Co(CO)4* fragmentation step giving Co(CO)3* + CO* on an Co(0001) slab | rev-vdW-DF2 (remark: it probably has a faster way to split; further bonds break past the saddle) | stretched Co-O bond length in the TS geometry (bond breaking) 2.48 angstrom | imaginary frequency of the transition state (magnitude, rigid slab) 75 1/cm | total net Bader charge of the adsorbed species in the TS geometry -1.50 e | ZPE(TS) − ZPE(reactant state) 0.00 eV
reaction Co(CH3C(O)CHC(CH2)O)(acac)2* → Co(acac)2* + CH3C(O)CHC(CH2)O* on Co/Si-terminated CoSi(100), acac: acetylacetonate | rev-vdW-DF2 (remark: the barrier may be too low, as DFT didn't follow the whole path; the barrier may be far too high, as the path may not begin at the reactant's lowest pose) | stretched Co-O bond length in the TS geometry (bond breaking) 2.81 angstrom | imaginary frequency of the transition state (magnitude, rigid slab) 37 1/cm | total net Bader charge of the adsorbed species in the TS geometry -1.98 e | ZPE(TS) − ZPE(reactant state) -0.11 eV